Q: What does DFT (PBEsol) give for w-BN (P63mc)?
A: The lowest optical phonon at the zone centre (negative if imaginary) is 468.2 cm⁻¹.

Q: What does PET-MAD-S 1.6 (machine-learned potential) give for Cd3Hg5S8 (P3m1)?
A: The lowest optical phonon at the zone centre (negative if imaginary) is 13.19 cm⁻¹.

Task: estimate the SevenNet-0 (machine-learned potential) result for MnVP2 (P-3m1) (remark: doubtful: it relaxed to a cell whose proportions differ from the given one's by over 8%).
Answer: lowest optical phonon at the zone centre (negative if imaginary) 136.6 cm⁻¹

Task: estimate the PET-MAD-S 1.6 (machine-learned potential) result for Ti2Ni (Fm-3m).
Answer: lowest optical phonon at the zone centre (negative if imaginary) 204.6 cm⁻¹